Simulation summary

AgO8V3 in P-3m1, No. 164 / DFT-r2SCAN / heat of formation: -2.1 eV atom⁻¹
BaFeO7P2 in P21/c, No. 14 / r2SCAN+U / heat of formation: -2.7 eV atom⁻¹